non-crystalline InGaZnO4 formed by cooling at 3 kelvin per picosecond, O atom (bonded to 2 In, 1 Ga and 1 Zn; 3.12 Å from the defect) at an O vacancy holding one H (charge -1; as H on metal; the missing O was bonded to 1 In, 1 Ga and 1 Zn; nearest metals In at 1.7 Å, Ga at 1.8 Å, Zn at 2.1 Å, Zn at 2.8 Å and Ga at 3.1 Å) by r²SCAN (remark: not checked against measurements; a learned potential made the glass; metals trap two of the electrons, and in HSE06 such forms are almost never as stable as charge +1; without the cell's charged background, about 0.2 eV higher per unit of positive charge; with the core hole its sign may differ) => ΔEB(O 1s, initial state) with respect to the pristine-film O average 0.29 eV, O 1s binding energy shift in the initial-state approximation, relative to the same atom without the defect -0.10 eV
a-InGaZnO (In:Ga:Zn = 2:2:1), O atom (bonded to 3 Ga; 2.99 Å from the defect) at interstitial H (charge +1; as a hydroxyl; nearest metals Ga at 2.5 Å, Ga at 2.5 Å, In at 2.6 Å, Ga at 2.7 Å and In at 3.1 Å) by r²SCAN (remark: not checked against measurements; a learned potential made the glass; without the cell's charged background, about 0.2 eV higher per unit of positive charge; with the core hole its sign may differ) => ΔEB(O 1s, initial state) with respect to the pristine-film O average -0.07 eV, O 1s binding energy shift in the initial-state approximation, relative to the same atom without the defect -0.17 eV
a-InGaZnO (In:Ga:Zn = 10:1:1), O atom (bonded to 2 In and 1 Ga; 3.18 Å from the defect) at an O vacancy (charge 0; the missing O was bonded to 3 In; nearest metals In at 1.4 Å, In at 2.1 Å, In at 2.2 Å, In at 3.2 Å and In at 3.6 Å) by r²SCAN (remark: not checked against measurements; a learned potential made the glass; with the core hole its sign may differ) => ΔEB(O 1s, initial state) with respect to the pristine-film O average -0.09 eV, O 1s binding energy shift in the initial-state approximation, relative to the same atom without the defect -0.24 eV
a-InGaZnO (In:Ga:Zn = 2:1:1), O atom (bonded to 2 In and 1 Ga; 2.94 Å from the defect) at interstitial H (charge -1; as a hydroxyl; nearest metals Ga at 2.4 Å, In at 2.5 Å, In at 2.6 Å, Zn at 2.7 Å and In at 3.0 Å) by r²SCAN (remark: not checked against measurements; a learned potential made the glass; it may ionize in a larger cell; metals trap two of the electrons, and in HSE06 such forms are almost never as stable as charge +1; without the cell's charged background, about 0.2 eV higher per unit of positive charge; with the core hole its sign may differ) => ΔEB(O 1s, initial state) with respect to the pristine-film O average -0.01 eV, O 1s binding energy shift in the initial-state approximation, relative to the same atom without the defect -0.09 eV
amorphous In-Ga-Zn oxide (In:Ga:Zn = 1:1:2), O atom (bonded to 1 In and 3 Zn; 3.43 Å from the defect) at an O vacancy (charge +2; the missing O was bonded to 2 In and 1 Ga; nearest metals In at 2.2 Å, Ga at 2.5 Å, In at 2.5 Å, Zn at 3.4 Å and In at 3.9 Å) by r²SCAN (remark: not checked against measurements; a learned potential made the glass; includes a lasting rearrangement of the glass; without the cell's charged background, about 0.2 eV higher per unit of positive charge; with the core hole its sign may differ) => ΔEB(O 1s, initial state) with respect to the pristine-film O average 0.45 eV, O 1s binding energy shift in the initial-state approximation, relative to the same atom without the defect 0.14 eV